Relaxed structures from a DFT study of Hf on Ge's site at the 90° Shockley partial in Ge (Fd-3m)

They can include metastable forms and reference structures, such as a clean host or a free molecule. Learned potentials proposed many of the starting structures, and made any amorphous part.

The defect in the perfect supercell (Ge575Hf), relaxed in r2SCAN:
576
Lattice="20.8635 -19.6703 0 20.8635 19.6703 0 0 0 16.0607" pbc="T T T"
Ge 20.866 -17.205 0.002
Ge 23.184 -16.387 0.001
Ge 16.225 -13.931 0.001
Ge 23.182 -13.929 0.001
Ge 18.543 -13.112 0.001
Ge 25.499 -13.109 -0.001
Ge 11.589 -10.657 0
Ge 18.544 -10.653 0.001
Ge 25.502 -10.651 0
Ge 13.907 -9.836 0
Ge 20.862 -9.834 0
Ge 13.908 -7.377 0
Ge 20.862 -7.376 0.001
Ge 9.274 -6.557 0
Ge 16.225 -6.557 0
Ge 23.181 -6.559 -0.001
Ge 9.274 -4.099 0
Ge 16.226 -4.098 0
Ge 23.18 -4.101 0
Ge 30.122 -4.143 0
Ge 37.133 -4.073 0.018
Ge 4.644 -3.276 0.002
Ge 11.591 -3.277 0
Ge 18.544 -3.279 0
Ge 4.639 -0.818 0.001
Ge 11.59 -0.819 0
Ge 18.543 -0.82 0
Ge 25.497 -0.826 0
Ge 39.416 -0.806 0.008
Ge 0.009 0.007 0.002
Ge 6.956 0.003 0
Ge 13.907 0.002 0
Ge 20.861 -0.002 0
Ge 27.815 -0.006 -0.001
Ge 34.747 0.006 0.024
Ge 6.954 2.461 0
Ge 13.904 2.46 -0.001
Ge 20.861 2.457 0
Ge 27.814 2.452 0
Ge 34.766 2.466 0.003
Ge 9.27 3.282 0
Ge 16.222 3.281 -0.001
Ge 23.179 3.275 0
Ge 30.131 3.275 0.001
Ge 37.087 3.28 0.003
Ge 23.18 5.733 0
Ge 30.133 5.733 0
Ge 18.538 6.553 -0.002
Ge 25.498 6.553 0
Ge 32.45 6.555 0.001
Ge 25.5 9.012 0.001
Ge 20.863 9.828 0
Ge 27.818 9.833 0
Ge 13.876 9.856 0.003
Ge 20.878 12.285 0.005
Ge 27.82 12.291 0.001
Ge 23.193 13.114 0.002
Ge 23.191 15.573 0.003
Ge 18.584 16.405 -0.001
Ge 16.266 13.061 0.108
Ge 19.703 -16.389 2.009
Ge 19.703 -13.931 2.009
Ge 26.658 -13.93 2.007
Ge 15.064 -13.114 2.009
Ge 22.021 -13.111 2.008
Ge 15.066 -10.655 2.008
Ge 22.021 -10.653 2.008
Ge 28.974 -10.649 2.001
Ge 10.43 -9.837 2.008
Ge 17.384 -9.835 2.008
Ge 24.339 -9.834 2.006
Ge 31.292 -9.828 1.996
Ge 10.432 -7.378 2.007
Ge 17.384 -7.376 2.008
Ge 24.34 -7.376 2.008
Ge 31.262 -7.368 1.976
Ge 12.749 -6.557 2.007
Ge 19.702 -6.557 2.008
Ge 26.661 -6.563 1.998
Ge 33.597 -6.582 1.985
Ge 5.8 -4.098 2.009
Ge 12.749 -4.098 2.007
Ge 19.702 -4.098 2.008
Ge 26.655 -4.105 2.008
Ge 33.59 -4.12 1.988
Ge 8.117 -3.277 2.008
Ge 15.067 -3.278 2.007
Ge 22.021 -3.281 2.007
Ge 28.974 -3.291 1.999
Ge 35.907 -3.286 2.01
Ge 1.164 -0.815 2.011
Ge 8.115 -0.818 2.008
Ge 15.066 -0.819 2.007
Ge 22.02 -0.822 2.008
Ge 28.972 -0.832 2.006
Ge 35.931 -0.825 2.012
Ge 3.482 0.004 2.009
Ge 10.432 0.003 2.008
Ge 17.384 0 2.007
Ge 24.339 -0.004 2.007
Ge 31.289 -0.009 2.006
Ge 38.246 0.003 2.013
Ge 3.479 2.462 2.008
Ge 10.429 2.461 2.007
Ge 17.381 2.459 2.006
Ge 24.338 2.454 2.008
Ge 31.29 2.451 2.007
Ge 38.249 2.462 2.01
Ge 5.796 3.282 2.007
Ge 12.747 3.283 2.007
Ge 19.7 3.277 2.007
Ge 26.656 3.274 2.008
Ge 33.605 3.279 2.012
Ge 12.739 5.742 2.002
Ge 19.701 5.736 2.006
Ge 26.657 5.732 2.008
Ge 33.61 5.737 2.009
Ge 8.111 6.563 2.005
Ge 15.059 6.559 2.004
Ge 22.02 6.552 2.008
Ge 28.974 6.554 2.008
Ge 15.041 9.02 2.001
Ge 22.024 9.011 2.009
Ge 28.976 9.012 2.008
Ge 17.374 9.802 2.007
Ge 24.341 9.832 2.008
Ge 24.347 12.291 2.01
Ge 19.739 13.121 2.015
Ge 26.663 13.113 2.009
Ge 19.716 15.577 2.019
Ge 22.034 16.396 2.01
Ge 17.443 12.257 2.098
Ge 20.864 -17.209 4.016
Ge 23.181 -16.389 4.016
Ge 16.225 -13.933 4.016
Ge 23.181 -13.931 4.016
Ge 18.542 -13.113 4.016
Ge 25.498 -13.111 4.015
Ge 11.589 -10.657 4.016
Ge 18.543 -10.654 4.016
Ge 25.498 -10.652 4.015
Ge 13.906 -9.836 4.016
Ge 20.86 -9.834 4.015
Ge 27.816 -9.834 4.011
Ge 13.907 -7.377 4.015
Ge 20.86 -7.376 4.016
Ge 27.812 -7.375 4.013
Ge 9.275 -6.557 4.015
Ge 16.224 -6.557 4.015
Ge 23.178 -6.559 4.014
Ge 30.132 -6.564 4.006
Ge 9.275 -4.099 4.015
Ge 16.225 -4.098 4.015
Ge 23.179 -4.1 4.016
Ge 30.128 -4.106 4.011
Ge 37.087 -4.094 4.015
Ge 4.642 -3.276 4.016
Ge 11.592 -3.277 4.015
Ge 18.543 -3.278 4.015
Ge 25.497 -3.283 4.014
Ge 32.449 -3.289 4.006
Ge 4.639 -0.818 4.016
Ge 11.59 -0.819 4.015
Ge 18.542 -0.82 4.015
Ge 25.497 -0.825 4.015
Ge 32.448 -0.831 4.013
Ge 39.41 -0.817 4.018
Ge 0.001 0.003 4.017
Ge 6.956 0.003 4.016
Ge 13.908 0.001 4.015
Ge 20.861 -0.002 4.015
Ge 27.816 -0.006 4.013
Ge 34.763 -0.004 4.017
Ge 6.954 2.461 4.015
Ge 13.904 2.46 4.014
Ge 20.86 2.457 4.015
Ge 27.815 2.452 4.015
Ge 34.77 2.455 4.015
Ge 9.271 3.282 4.015
Ge 16.223 3.279 4.014
Ge 23.179 3.275 4.015
Ge 30.132 3.273 4.015
Ge 37.086 3.279 4.017
Ge 9.268 5.74 4.013
Ge 16.218 5.738 4.013
Ge 23.18 5.733 4.015
Ge 30.134 5.732 4.015
Ge 18.54 6.549 4.016
Ge 11.586 6.56 4.014
Ge 25.498 6.553 4.015
Ge 32.45 6.555 4.017
Ge 11.575 9.018 4.009
Ge 18.544 9.007 4.021
Ge 25.5 9.011 4.016
Ge 13.895 9.83 4.017
Ge 20.862 9.83 4.015
Ge 27.818 9.833 4.016
Ge 13.884 12.286 4.006
Ge 20.879 12.289 4.027
Ge 27.822 12.291 4.015
Ge 16.199 13.119 4.035
Ge 23.194 13.114 4.019
Ge 23.188 15.572 4.019
Ge 18.542 16.395 4.019
Ge 19.702 -16.39 6.023
Ge 19.703 -13.931 6.023
Ge 26.657 -13.93 6.023
Ge 15.064 -13.114 6.023
Ge 22.021 -13.112 6.023
Ge 15.066 -10.656 6.023
Ge 22.02 -10.653 6.023
Ge 28.97 -10.652 6.023
Ge 10.43 -9.837 6.023
Ge 17.383 -9.835 6.023
Ge 24.338 -9.834 6.023
Ge 31.289 -9.835 6.023
Ge 10.432 -7.378 6.023
Ge 17.382 -7.376 6.023
Ge 24.336 -7.376 6.023
Ge 31.281 -7.377 6.023
Ge 12.749 -6.557 6.023
Ge 19.7 -6.557 6.023
Ge 26.655 -6.56 6.023
Ge 33.602 -6.56 6.023
Ge 5.8 -4.098 6.023
Ge 12.75 -4.098 6.023
Ge 19.701 -4.098 6.023
Ge 26.656 -4.102 6.023
Ge 33.601 -4.103 6.023
Ge 8.117 -3.277 6.023
Ge 15.067 -3.278 6.023
Ge 22.019 -3.28 6.023
Ge 28.976 -3.285 6.022
Ge 35.918 -3.279 6.023
Ge 1.161 -0.818 6.023
Ge 8.115 -0.818 6.023
Ge 15.065 -0.819 6.023
Ge 22.02 -0.821 6.023
Ge 28.972 -0.827 6.023
Ge 35.928 -0.82 6.023
Ge 3.479 0.003 6.023
Ge 10.432 0.002 6.023
Ge 17.383 0 6.023
Ge 24.339 -0.004 6.023
Ge 31.291 -0.008 6.023
Ge 38.245 0.001 6.023
Ge 3.478 2.461 6.023
Ge 10.429 2.461 6.023
Ge 17.381 2.459 6.023
Ge 24.338 2.455 6.023
Ge 31.291 2.451 6.023
Ge 38.248 2.46 6.023
Ge 5.795 3.282 6.023
Ge 12.747 3.28 6.023
Ge 19.701 3.274 6.023
Ge 26.657 3.274 6.023
Ge 33.608 3.274 6.023
Ge 12.741 5.738 6.023
Ge 19.702 5.732 6.023
Ge 26.657 5.732 6.023
Ge 33.611 5.733 6.023
Ge 8.111 6.56 6.023
Ge 15.061 6.554 6.023
Ge 22.02 6.552 6.023
Ge 28.975 6.553 6.023
Ge 15.056 9.012 6.023
Ge 22.023 9.011 6.023
Ge 28.977 9.011 6.023
Ge 17.375 9.829 6.023
Ge 24.341 9.832 6.023
Ge 17.384 12.288 6.023
Ge 24.353 12.29 6.023
Ge 19.702 13.115 6.023
Ge 26.668 13.113 6.023
Ge 19.706 15.573 6.023
Ge 22.025 16.394 6.023
Ge 20.864 -17.209 8.03
Ge 23.181 -16.389 8.03
Ge 16.225 -13.933 8.03
Ge 23.181 -13.931 8.03
Ge 18.542 -13.113 8.03
Ge 25.498 -13.111 8.031
Ge 11.589 -10.657 8.03
Ge 18.543 -10.654 8.03
Ge 25.498 -10.652 8.031
Ge 13.906 -9.836 8.03
Ge 20.861 -9.834 8.03
Ge 27.816 -9.834 8.034
Ge 13.907 -7.377 8.031
Ge 20.86 -7.376 8.03
Ge 27.811 -7.375 8.032
Ge 9.275 -6.557 8.031
Ge 16.225 -6.557 8.031
Ge 23.177 -6.559 8.031
Ge 30.132 -6.564 8.039
Ge 9.275 -4.098 8.03
Ge 16.225 -4.098 8.031
Ge 23.179 -4.1 8.03
Ge 30.128 -4.106 8.034
Ge 37.086 -4.094 8.031
Ge 4.642 -3.276 8.03
Ge 11.592 -3.277 8.03
Ge 18.543 -3.279 8.031
Ge 25.497 -3.283 8.031
Ge 32.449 -3.289 8.039
Ge 4.639 -0.818 8.03
Ge 11.59 -0.819 8.031
Ge 18.542 -0.82 8.031
Ge 25.497 -0.825 8.03
Ge 32.447 -0.83 8.032
Ge 39.409 -0.817 8.029
Ge 0.001 0.003 8.03
Ge 6.956 0.003 8.03
Ge 13.908 0.001 8.031
Ge 20.861 -0.002 8.031
Ge 27.816 -0.006 8.032
Ge 34.763 -0.004 8.029
Ge 6.954 2.461 8.031
Ge 13.904 2.46 8.031
Ge 20.86 2.457 8.031
Ge 27.815 2.452 8.031
Ge 34.769 2.455 8.031
Ge 9.271 3.282 8.031
Ge 16.222 3.279 8.031
Ge 23.179 3.275 8.031
Ge 30.132 3.272 8.031
Ge 37.086 3.279 8.03
Ge 9.268 5.74 8.032
Ge 16.218 5.738 8.033
Ge 23.18 5.733 8.031
Ge 30.134 5.731 8.031
Ge 18.54 6.549 8.03
Ge 11.585 6.56 8.032
Ge 25.498 6.553 8.03
Ge 32.45 6.555 8.029
Ge 11.574 9.018 8.037
Ge 18.544 9.007 8.025
Ge 25.5 9.011 8.03
Ge 13.895 9.83 8.029
Ge 20.862 9.83 8.031
Ge 27.818 9.833 8.03
Ge 13.884 12.286 8.04
Ge 20.878 12.289 8.019
Ge 27.823 12.291 8.031
Ge 16.198 13.119 8.012
Ge 23.194 13.114 8.027
Ge 23.188 15.572 8.027
Ge 18.541 16.395 8.027
Ge 17.442 12.257 9.948
Ge 19.703 -16.389 10.037
Ge 19.703 -13.931 10.038
Ge 26.658 -13.93 10.039
Ge 15.064 -13.114 10.037
Ge 22.021 -13.111 10.038
Ge 15.066 -10.655 10.038
Ge 22.021 -10.653 10.038
Ge 28.974 -10.649 10.044
Ge 10.43 -9.837 10.038
Ge 17.384 -9.835 10.038
Ge 24.339 -9.834 10.04
Ge 31.292 -9.828 10.049
Ge 10.433 -7.378 10.039
Ge 17.384 -7.376 10.038
Ge 24.34 -7.376 10.037
Ge 12.749 -6.557 10.039
Ge 19.702 -6.557 10.038
Ge 26.66 -6.563 10.047
Ge 5.8 -4.098 10.037
Ge 12.749 -4.098 10.038
Ge 19.702 -4.098 10.038
Ge 26.655 -4.105 10.037
Ge 8.117 -3.277 10.037
Ge 15.067 -3.278 10.038
Ge 22.021 -3.281 10.038
Ge 28.974 -3.291 10.046
Ge 35.907 -3.286 10.036
Ge 1.164 -0.815 10.035
Ge 8.115 -0.818 10.038
Ge 15.066 -0.819 10.038
Ge 22.02 -0.822 10.038
Ge 28.972 -0.832 10.04
Ge 35.931 -0.825 10.034
Ge 3.481 0.004 10.037
Ge 10.432 0.003 10.038
Ge 17.384 0 10.039
Ge 24.339 -0.004 10.038
Ge 31.289 -0.01 10.04
Ge 38.246 0.003 10.034
Ge 3.479 2.462 10.038
Ge 10.429 2.461 10.039
Ge 17.381 2.459 10.039
Ge 24.338 2.454 10.038
Ge 31.29 2.45 10.039
Ge 38.248 2.462 10.036
Ge 5.796 3.282 10.038
Ge 12.747 3.283 10.039
Ge 19.7 3.277 10.039
Ge 26.656 3.274 10.038
Ge 33.605 3.279 10.034
Ge 12.739 5.742 10.043
Ge 19.701 5.736 10.039
Ge 26.657 5.732 10.038
Ge 33.61 5.737 10.037
Ge 8.111 6.562 10.04
Ge 15.059 6.56 10.041
Ge 22.02 6.552 10.038
Ge 28.975 6.553 10.038
Ge 15.041 9.02 10.045
Ge 22.024 9.011 10.037
Ge 28.976 9.012 10.038
Ge 17.373 9.802 10.038
Ge 24.342 9.832 10.038
Ge 24.347 12.291 10.036
Ge 19.738 13.121 10.031
Ge 26.664 13.113 10.037
Ge 19.715 15.577 10.026
Ge 22.033 16.396 10.036
Ge 31.261 -7.368 10.068
Ge 33.596 -6.582 10.061
Ge 33.589 -4.12 10.057
Ge 16.265 13.06 11.939
Ge 20.866 -17.205 12.045
Ge 23.184 -16.387 12.046
Ge 16.225 -13.931 12.045
Ge 23.182 -13.929 12.045
Ge 18.543 -13.112 12.045
Ge 25.499 -13.109 12.047
Ge 11.589 -10.657 12.046
Ge 18.544 -10.653 12.046
Ge 25.502 -10.651 12.046
Ge 13.907 -9.836 12.046
Ge 20.862 -9.834 12.046
Ge 13.908 -7.377 12.046
Ge 20.862 -7.376 12.045
Ge 27.839 -7.37 12.048
Ge 9.274 -6.557 12.046
Ge 16.225 -6.557 12.046
Ge 23.181 -6.559 12.046
Ge 9.274 -4.099 12.046
Ge 16.226 -4.098 12.046
Ge 23.18 -4.1 12.046
Ge 30.121 -4.143 12.045
Ge 37.133 -4.074 12.028
Ge 4.644 -3.276 12.044
Ge 11.591 -3.277 12.046
Ge 18.544 -3.279 12.046
Ge 25.499 -3.284 12.047
Ge 4.639 -0.818 12.045
Ge 11.59 -0.819 12.046
Ge 18.543 -0.82 12.046
Ge 25.497 -0.826 12.045
Ge 39.416 -0.806 12.038
Ge 0.009 0.007 12.045
Ge 6.956 0.003 12.046
Ge 13.907 0.002 12.046
Ge 20.861 -0.002 12.046
Ge 27.815 -0.006 12.046
Ge 34.747 0.006 12.022
Ge 6.954 2.461 12.046
Ge 13.904 2.46 12.046
Ge 20.861 2.457 12.046
Ge 27.814 2.452 12.046
Ge 34.767 2.466 12.043
Ge 9.27 3.282 12.046
Ge 16.222 3.281 12.046
Ge 23.179 3.275 12.046
Ge 30.131 3.275 12.045
Ge 37.087 3.28 12.043
Ge 9.267 5.74 12.049
Ge 16.217 5.74 12.049
Ge 23.18 5.733 12.046
Ge 30.133 5.733 12.045
Ge 11.581 6.568 12.049
Ge 18.538 6.553 12.047
Ge 25.498 6.553 12.046
Ge 32.45 6.555 12.046
Ge 25.5 9.012 12.045
Ge 20.863 9.828 12.046
Ge 27.818 9.833 12.046
Ge 13.876 9.857 12.043
Ge 20.878 12.286 12.041
Ge 27.82 12.292 12.046
Ge 23.193 13.114 12.045
Ge 23.191 15.573 12.043
Ge 18.584 16.405 12.046
Ge 27.817 -9.828 12.054
Ge 30.175 -6.606 12.149
Ge 32.435 -3.298 12.072
Ge 32.437 -0.839 12.053
Ge 11.557 9.025 12.077
Ge 18.544 9.013 12.051
Ge 13.719 12.309 12.179
Ge 19.712 -16.381 14.054
Ge 19.706 -13.925 14.053
Ge 26.66 -13.93 14.053
Ge 15.065 -13.114 14.053
Ge 22.024 -13.108 14.053
Ge 15.066 -10.655 14.053
Ge 22.024 -10.65 14.053
Ge 28.996 -10.641 14.053
Ge 10.43 -9.836 14.053
Ge 17.384 -9.835 14.053
Ge 24.341 -9.833 14.053
Ge 31.275 -9.714 14.053
Ge 10.432 -7.378 14.053
Ge 17.385 -7.376 14.053
Ge 24.343 -7.374 14.053
Ge 31.66 -7.247 14.051
Ge 12.749 -6.557 14.053
Ge 19.703 -6.557 14.053
Ge 26.664 -6.566 14.053
Ge 33.502 -4.298 14.053
Ge 5.8 -4.098 14.053
Ge 12.749 -4.098 14.053
Ge 19.703 -4.099 14.053
Ge 26.66 -4.107 14.053
Ge 8.116 -3.277 14.053
Ge 15.067 -3.278 14.053
Ge 22.021 -3.281 14.053
Ge 28.981 -3.293 14.053
Ge 35.91 -3.153 14.053
Ge 1.166 -0.813 14.053
Ge 8.115 -0.818 14.053
Ge 15.066 -0.819 14.053
Ge 22.021 -0.822 14.053
Ge 28.969 -0.835 14.053
Ge 35.935 -0.706 14.054
Ge 3.483 0.005 14.053
Ge 10.432 0.003 14.053
Ge 17.384 0 14.053
Ge 24.339 -0.004 14.053
Ge 31.283 -0.003 14.054
Ge 38.279 0.022 14.054
Ge 3.479 2.462 14.053
Ge 10.429 2.461 14.053
Ge 17.382 2.459 14.053
Ge 24.338 2.454 14.053
Ge 31.288 2.455 14.053
Ge 38.255 2.479 14.053
Ge 5.795 3.283 14.053
Ge 12.747 3.284 14.053
Ge 19.701 3.276 14.053
Ge 26.656 3.274 14.053
Ge 33.605 3.277 14.054
Ge 12.74 5.742 14.053
Ge 19.701 5.734 14.053
Ge 26.657 5.733 14.053
Ge 33.611 5.736 14.053
Ge 8.11 6.571 14.053
Ge 15.057 6.569 14.053
Ge 22.02 6.552 14.053
Ge 28.974 6.554 14.053
Ge 15.032 9.03 14.053
Ge 22.024 9.011 14.053
Ge 28.976 9.012 14.053
Ge 17.364 9.825 14.053
Ge 24.342 9.832 14.053
Ge 17.438 12.29 14.054
Ge 24.347 12.29 14.053
Ge 19.742 13.127 14.054
Ge 26.663 13.113 14.053
Hf 14.782 13.835 14.054
Ge 19.731 15.581 14.053
Ge 22.045 16.4 14.053
Ge 13.723 12.308 15.929
Ge 30.177 -6.606 15.956
Ge 32.436 -3.298 16.034
Ge 11.557 9.025 16.029
Ge 27.817 -9.829 16.052
Ge 27.84 -7.37 16.057
Ge 25.5 -3.285 16.059
Ge 32.437 -0.839 16.055
Ge 9.267 5.74 16.057
Ge 16.217 5.74 16.057
Ge 11.581 6.569 16.058
Ge 18.544 9.013 16.055
